Compound	Case	Functional	Isotropic ¹³C hyperfine coupling constant [MHz]	Dipolar ¹³C hyperfine coupling constant T (A∥ = a_iso + 2T) [MHz]	Spin density integrated over the atom's Voronoi cell [electrons]	Integrated s spin density inside the atomic PAW sphere [electrons]	Integrated p spin density inside the atomic PAW sphere [electrons]
4H-silicon carbide	C-site Cl paired with the H interstitial (Cl_C–H_i), 4H polytype, charge -1, spin 1/2, on the hexagonal site of C, about C1 symmetry, nucleus: C with 4 Si at 1.84 to 1.89 Å, 1.84 Å from the atom with the most spin	HSE06	21.9	2.75	0.033	0.003	0.009